Calculated properties

Within binary-encounter-Bethe (BEB) theory on G0W0 levels//ωB97X-D3(BJ), gaseous SnH2Cl2 (name: dichlorodihydridotin) (remark: not checked against measurements) is found to have an electron-impact ionization rate constant (Maxwellian EEDF, T<sub>e</sub> = 2 eV) of 2.1e-16 m³/s, an electron-impact ionization rate constant (Maxwellian EEDF, T<sub>e</sub> = 3 eV) of 2.1e-15 m³/s, an electron-impact ionization rate constant (Maxwellian EEDF, T<sub>e</sub> = 5 eV) of 1.6e-14 m³/s and an electron-impact ionization rate constant (Maxwellian EEDF, T<sub>e</sub> = 10 eV) of 8.4e-14 m³/s. Within binary-encounter-Bethe (BEB) theory on G0W0 levels//ωB97X-D3(BJ), gaseous AlH(NEtMe2) (name: (ethyldimethylamine)hydridoaluminium) (remark: not checked against measurements) is found to have an electron-impact ionization rate constant (Maxwellian EEDF, T<sub>e</sub> = 2 eV) of 2.4e-15 m³/s, an electron-impact ionization rate constant (Maxwellian EEDF, T<sub>e</sub> = 3 eV) of 1e-14 m³/s, an electron-impact ionization rate constant (Maxwellian EEDF, T<sub>e</sub> = 5 eV) of 4.3e-14 m³/s and an electron-impact ionization rate constant (Maxwellian EEDF, T<sub>e</sub> = 10 eV) of 1.6e-13 m³/s. gaseous SnCl2(NH3) (name: amminedichlorotin) was studied in binary-encounter-Bethe (BEB) theory on G0W0 levels//ωB97X-D3(BJ) (remark: not checked against measurements), where its electron-impact ionization rate constant (Maxwellian EEDF, T<sub>e</sub> = 2 eV) equals 5.8e-16 m³/s, its electron-impact ionization rate constant (Maxwellian EEDF, T<sub>e</sub> = 3 eV) equals 4.4e-15 m³/s, its electron-impact ionization rate constant (Maxwellian EEDF, T<sub>e</sub> = 5 eV) equals 2.6e-14 m³/s and its electron-impact ionization rate constant (Maxwellian EEDF, T<sub>e</sub> = 10 eV) equals 1.2e-13 m³/s. Within binary-encounter-Bethe (BEB) theory on G0W0 levels//ωB97X-D3(BJ), gaseous CHCl2Br (name: bromodichloromethane) (remark: not checked against measurements) is found to have an electron-impact ionization rate constant (Maxwellian EEDF, T<sub>e</sub> = 2 eV) of 2.7e-16 m³/s, an electron-impact ionization rate constant (Maxwellian EEDF, T<sub>e</sub> = 3 eV) of 2.6e-15 m³/s, an electron-impact ionization rate constant (Maxwellian EEDF, T<sub>e</sub> = 5 eV) of 1.8e-14 m³/s and an electron-impact ionization rate constant (Maxwellian EEDF, T<sub>e</sub> = 10 eV) of 9.4e-14 m³/s. gaseous ReO2(OMe) (name: methoxodioxorhenium) was studied in binary-encounter-Bethe (BEB) theory on G0W0 levels//ωB97X-D3(BJ) (remark: not checked against measurements), where its electron-impact ionization rate constant (Maxwellian EEDF, T<sub>e</sub> = 2 eV) equals 2.8e-16 m³/s, its electron-impact ionization rate constant (Maxwellian EEDF, T<sub>e</sub> = 3 eV) equals 2.2e-15 m³/s, its electron-impact ionization rate constant (Maxwellian EEDF, T<sub>e</sub> = 5 eV) equals 1.5e-14 m³/s and its electron-impact ionization rate constant (Maxwellian EEDF, T<sub>e</sub> = 10 eV) equals 7.9e-14 m³/s. gaseous AlH2(NEt2) (name: (diethylamido)dihydridoaluminium) was studied in binary-encounter-Bethe (BEB) theory on G0W0 levels//ωB97X-D3(BJ) (remark: not checked against measurements), where its electron-impact ionization rate constant (Maxwellian EEDF, T<sub>e</sub> = 2 eV) equals 4.8e-16 m³/s, its electron-impact ionization rate constant (Maxwellian EEDF, T<sub>e</sub> = 3 eV) equals 3.9e-15 m³/s, its electron-impact ionization rate constant (Maxwellian EEDF, T<sub>e</sub> = 5 eV) equals 2.5e-14 m³/s and its electron-impact ionization rate constant (Maxwellian EEDF, T<sub>e</sub> = 10 eV) equals 1.3e-13 m³/s. gaseous RhOI (name: iodooxorhodium) was studied in binary-encounter-Bethe (BEB) theory on G0W0 levels//ωB97X-D3(BJ) (remark: not checked against measurements), where its electron-impact ionization rate constant (Maxwellian EEDF, T<sub>e</sub> = 2 eV) equals 5.7e-16 m³/s, its electron-impact ionization rate constant (Maxwellian EEDF, T<sub>e</sub> = 3 eV) equals 4e-15 m³/s, its electron-impact ionization rate constant (Maxwellian EEDF, T<sub>e</sub> = 5 eV) equals 2.3e-14 m³/s and its electron-impact ionization rate constant (Maxwellian EEDF, T<sub>e</sub> = 10 eV) equals 1e-13 m³/s. Within binary-encounter-Bethe (BEB) theory on G0W0 levels//ωB97X-D3(BJ), gaseous Al(OEt)2 (name: diethoxoaluminium) (remark: not checked against measurements) is found to have an electron-impact ionization rate constant (Maxwellian EEDF, T<sub>e</sub> = 2 eV) of 5e-16 m³/s, an electron-impact ionization rate constant (Maxwellian EEDF, T<sub>e</sub> = 3 eV) of 3.8e-15 m³/s, an electron-impact ionization rate constant (Maxwellian EEDF, T<sub>e</sub> = 5 eV) of 2.4e-14 m³/s and an electron-impact ionization rate constant (Maxwellian EEDF, T<sub>e</sub> = 10 eV) of 1.3e-13 m³/s. gaseous HfO2 (name: hafnium dioxide) was studied in binary-encounter-Bethe (BEB) theory on G0W0 levels//ωB97X-D3(BJ) (remark: not checked against measurements), where its electron-impact ionization rate constant (Maxwellian EEDF, T<sub>e</sub> = 2 eV) equals 4.2e-16 m³/s, its electron-impact ionization rate constant (Maxwellian EEDF, T<sub>e</sub> = 3 eV) equals 3e-15 m³/s, its electron-impact ionization rate constant (Maxwellian EEDF, T<sub>e</sub> = 5 eV) equals 1.7e-14 m³/s and its electron-impact ionization rate constant (Maxwellian EEDF, T<sub>e</sub> = 10 eV) equals 7.4e-14 m³/s. gaseous OCH3 (name: methoxy radical) was studied in binary-encounter-Bethe (BEB) theory on G0W0 levels//ωB97X-D3(BJ) (remark: not checked against measurements), where its electron-impact ionization rate constant (Maxwellian EEDF, T<sub>e</sub> = 2 eV) equals 4.7e-17 m³/s, its electron-impact ionization rate constant (Maxwellian EEDF, T<sub>e</sub> = 3 eV) equals 5e-16 m³/s, its electron-impact ionization rate constant (Maxwellian EEDF, T<sub>e</sub> = 5 eV) equals 4.1e-15 m³/s and its electron-impact ionization rate constant (Maxwellian EEDF, T<sub>e</sub> = 10 eV) equals 2.6e-14 m³/s. gaseous Me-amd (name: the neutral radical of the N,N'-dimethylacetamidinato ligand) was studied in binary-encounter-Bethe (BEB) theory on G0W0 levels//ωB97X-D3(BJ) (remark: not checked against measurements), where its electron-impact ionization rate constant (Maxwellian EEDF, T<sub>e</sub> = 2 eV) equals 3.4e-16 m³/s, its electron-impact ionization rate constant (Maxwellian EEDF, T<sub>e</sub> = 3 eV) equals 2.8e-15 m³/s, its electron-impact ionization rate constant (Maxwellian EEDF, T<sub>e</sub> = 5 eV) equals 1.9e-14 m³/s and its electron-impact ionization rate constant (Maxwellian EEDF, T<sub>e</sub> = 10 eV) equals 1e-13 m³/s. Within binary-encounter-Bethe (BEB) theory on G0W0 levels//ωB97X-D3(BJ), gaseous SiCl(NH2)2 (name: diamidochlorosilicon) (remark: not checked against measurements) is found to have an electron-impact ionization rate constant (Maxwellian EEDF, T<sub>e</sub> = 2 eV) of 4.7e-16 m³/s, an electron-impact ionization rate constant (Maxwellian EEDF, T<sub>e</sub> = 3 eV) of 3.3e-15 m³/s, an electron-impact ionization rate constant (Maxwellian EEDF, T<sub>e</sub> = 5 eV) of 1.9e-14 m³/s and an electron-impact ionization rate constant (Maxwellian EEDF, T<sub>e</sub> = 10 eV) of 9.2e-14 m³/s.